DFT results

Q: What does r²SCAN+rVV10 give for the HgSbAs (211) surface (I212121) (remark: perhaps lowered by a distortion)?
A: The surface energy per unit area is 0.43 J/m^2.

Q: What does PBEsol+DMFT at 600 K with a fixed double counting give for Ga5Rh4Fe (P4/mmm)?
A: The magnetic-ion share of the DMFT DOS at the gap edge where that share is smaller (0 if gapless or if a wide band sets the gap) is 0.00 %.

Task: estimate the AFQMC on the volume (against r²SCAN) result for ilmenite-type lithium metaarsenate.
Answer: relative change in cell volume on going from DFT to auxiliary-field QMC -0.7 %

Task: estimate the AMSET (on r²SCAN's bands) result for MgBaPF (P4/nmm).
Answer: μ_e in the photovoltaic cell 24.2 cm²/Vs and μ_p in the cell 6.2 cm²/Vs

Task: estimate the r2SCAN result for Ir6FeMn5 (Cmmm).
Answer: total magnetic moment per atom 0.00 μB per atom

Q: What does r2SCAN give for Ir6VTi5 (Immm)?
A: The volume is 14.7 Å³ per atom.

Task: estimate the r²SCAN+rVV10 result for NaPtAlO4 (Imma).
Answer: calculated density 6.93 g/cm³, formation energy ΔE_cp relative to the most competing phases 178 meV per atom and cohesion energy 4.96 eV per atom

Q: What does r2SCAN give for ScAu2Al (Fm-3m)?
A: The shear modulus is 22 GPa and the modulus of elasticity in tension is 64 GPa.

Task: estimate the HSE06 result for zinc blende beryllium selenide.
Answer: theoretical VBM–CBM gap 3.49 eV
As measured, it has a band gap of 4.0 eV.

Task: estimate the r2SCAN result for Ti5P3 (P63/mcm).
Answer: enthalpy of formation -1.21 eV per atom

Task: estimate the r2SCAN result for Fe4TmB (P6/mmm) (remark: 4f levels left out).
Answer: theoretical VBM–CBM gap 0.00 eV

Q: What does r2SCAN give for the tripotassium antimonide (10-11) surface (P63/mmc)?
A: The surface energy per unit area is 0.25 J/m^2.